DFT results

At the CCSD(T)//ωB97X-D3(BJ) level, the gas-phase dissociative ionization e⁻ + SiH2(CF3) → SiH2⁺ + CF3 + 2 e⁻ (remark: not checked against measurements) shows a thermochemical onset at 0 K of 11.71 eV.
At the HSE06 on r²SCAN geometries level, an O atom (bonded to 1 In, 2 Ga and 1 Zn at 1.92 to 2.17 Å) in amorphous mixed oxide of indium, gallium and zinc in the atomic proportions 1:3:2 (defect-free, quenched sample 4) (remark: such values missed their lab check; a learned potential made the glass) shows a ¹⁷O quadrupolar coupling constant C_Q of -4.00 MHz.
At the PBEsol ΔSCF on r²SCAN+rVV10 geometries level, an O atom (bonded to C, and to Al of the surface) of intact adsorbed CoCp(CO)2 on Al2O3 (amorphous, 7.2 surface OH per nm²) (coverage 0.90 per nm²) (remark: not checked against measurements; one small patch, and a learned potential made the glass; the surface is metastable, as it has a lower form) shows a core-level O 1s binding-energy shift (relative to O bonded to C in gaseous CoCp(CO)2) of 0.11 eV.
At the HSE06 on r²SCAN+rVV10 geometries level, cubic zinc-blende AlN with 41.7% of the cations substituted by Sc (stress-free, one quasi-random Al28Sc20N48 cell) (remark: not checked against measurements) shows a valence band top measured from that of the wurtzite phase, using anion alignment of -0.20 eV and an E_CBM − E_CBM(wurtzite), aligned at the anions of -0.69 eV.
According to optB88-vdW//rev-vdW-DF2, the reaction Ru(cymene)(chd)* → Ru(cyclo[CH2CHCHCHCHCH])(cymene)* + H* on Ru(10-15) (chd: 1,3-cyclohexadiene, cymene: p-cymene) (remark: this method puts whole depositions too far uphill) has a reaction energy with each species adsorbed separately of -0.54 eV.
At the harmonic transition-state theory on r²SCAN+rVV10//rev-vdW-DF2 level, the reaction Co(CO)* → Co* + CO* on Al/Co-terminated CoAl(110) (remark: the same calculation in rev-vdW-DF2 missed its lab check on barriers; the energy of spin polarization is rev-vdW-DF2's; the program warned about an electronic state; the slab's lower magnetic state isn't used) shows a decadic logarithm of the forward rate coefficient in s⁻¹ at 200 °C of 11.7, a decadic logarithm of the forward rate coefficient in s⁻¹ at 300 °C of 11.8, a decadic logarithm of the forward rate coefficient in s⁻¹ at 400 °C of 11.9 and a log10 of the reverse rate constant in s⁻¹ at 300 °C, per site at unit coverages of 7.6.
According to transition-state theory on optB88-vdW//r²SCAN+rVV10, the reaction [C4H7O2]* + HfCl4 → Cl* + [C4H7O2]HfCl3 at a full inhibitor layer of butanoic acid (bound by nPrCOOH + NH2* → C4H7O2* + NH3; 4.3 per nm²), less one molecule per cell, on amorphous Si3N4, surface groups: 4.3 NH2/nm² + 4.3 NH/nm² (1.16 nm² cell, gas at 10 Pa) (remark: not checked against measurements; an unconfirmed saddle; its edge-sharing tetrahedra may be unusually reactive; one patch of a glass that a learned potential made; the slab has a lower form; with estimated vibrations) has a log10(k/s⁻¹) from the adsorbed state at 250 °C of -4.7.
At the HSE06+rVV10 on r²SCAN+rVV10 geometries level, one Pb atom on free-standing monolayer h-BN with a four-atom hole (one N and its three neighbours) (remark: the same calculation in r2SCAN+rVV10 missed its lab check) shows a binding strength at the deepest site, measured from the isolated atom (positive if bound) of 6.23 eV, a saddle-point energy for permeation relative to the free atom of -6.17 eV, a ΔE_min (ref. adatom on pristine sheet) of -5.72 eV and a saddle-point energy for permeation through the sheet, relative to an adatom on the pristine sheet of -5.67 eV.
At the PBEsol + Boltzmann transport with a constant relaxation time level, intermetallic Sc2Au2Sn (space group P4/mbm, no. 127) (r2SCAN structure) (remark: the same calculation in r2SCAN missed its lab check on Hall coefficients for a constant mean free path; so anisotropic that a polycrystal's value can lie far from the mean) shows an ordinary RH at 295 K (H ∥ a, low-field limit, negative if electron-like) of -1.17 ×10⁻¹⁰ m³/C, an initial slope dρ_H/dB of the ordinary Hall resistivity at 295 K for B ∥ c (negative if electron-like) of 2.43 ×10⁻¹⁰ m³/C and a direction-averaged ordinary low-field Hall coefficient RH at 295 K (negative for electrons) of 0.032 ×10⁻¹⁰ m³/C.
At the RPBE//rev-vdW-DF2 level, the elementary step Ti(NH2)I* → Ti(NH)I* + H* at the N/Ti-terminated (100) surface of TiN (remark: the barrier may be too low, as DFT didn't follow the whole path) shows a forward barrier Ea,fwd, referenced to the adsorbed reactant of 0.82 eV.
At the ωB97M-V//ωB97X-D3(BJ) level, gaseous Hf(NEt2)2⁻ (anion of: bis(diethylamido)hafnium) (remark: more diffuse functions might bind the anion more) shows a spin multiplicity of the lowest electronic state of 2.
At the HSE06 level, wurtzite AlN with Mg on 4.17% of the cation sites and Hf on 4.17% of the cation sites (stress-free, one quasi-random Al44Mg2Hf2N48 cell) shows an ε⊥^S (static, E ⊥ c) of 7.97 and a static dielectric constant parallel to c at constant strain, ε∥^S of 9.77.